- amorphous NiAl, melt-quenched: DFT (PBEsol) (remark: a learned potential made the glass) density 5.73 g/cm³, volume change from the Pm-3m crystal with as many atoms (uncertain by 0.5 points or more) 6.4 %